DFT results

formula & system & method & remark & lowest principal value of the elastic dipole tensor for q = -1, E$_F$ = E$_{VBM}$ (positive = expansive) [eV] & intermediate principal double-force moment of the defect (elastic dipole, positive = expansive), charge -1, Fermi level at the top of the valence band [eV] & largest principal value of the elastic dipole tensor in charge state -1 with the Fermi level at the VBM (positive for lattice expansion) [eV] \\
\hline
sapphire (Al$_2$O$_3$) & defect pair of a Si substitutional on Al and a La substitutional on Al, most stable configuration of each charge state & r²SCAN & not checked against measurements & 29.3 & 50.9 & 57.2 \\